{"compound": "SrWO₄", "space_group": "Cmc2₁", "method": "PET-OMat-S (machine-learned potential)", "volume [Å³/atom]": 14.3}
{"compound": "PdPt₃Se₈", "space_group": "R-3", "method": "r²SCAN", "volume [Å³/atom]": 19.8}
{"compound": "CdHg3S2TeSe", "space_group": "Amm2", "method": "GGA-PBEsol", "volume [Å³/atom]": 28.4}
{"compound": "SrCa₂MgAu₄", "space_group": "R-3m", "method": "PET-OMAD-S (machine-learned potential)", "volume [Å³/atom]": 22.5}